Mn2NiMoO6 in R3 was studied in DFT-PBEsol (remark: doubtful), where its magnetic moment equals 0.7 μB per atom.
Within BLYP, Mn2Mo in C2/m, monoclinic (remark: doubtful) is found to have a magnetic moment of 1.2 μB per atom.
Within DFT-HSE06, Mg2MnAs2O8 in P-1, triclinic is found to have a magnetic moment of 0.4 μB per atom.
Na3Mn2BiO6 in C2, monoclinic (under biaxial strain of +2.25% in the (001) plane, other dimensions fixed) was studied in DD-r2SCANH, where its magnetic moment equals 0.0 μB per atom.
Ti2Ag3 in Cmcm, orthorhombic was studied in DFT (LDA), where its magnetic moment equals 0.4 μB per atom.
Within DFT-r2SCAN, Ba2MnTeO6 in I4/mmm, tetragonal (remark: not the ground state) is found to have a magnetic moment of 0.5 μB per atom.
Within N12, CaMn2P2 in P-3m1, trigonal is found to have a magnetic moment of 0.5 μB per atom.
Co2AgNi5 in P2 (+1.5% biaxial strain in the (001) plane) was studied in MS-B86bl, where its magnetic moment equals 0.9 μB per atom.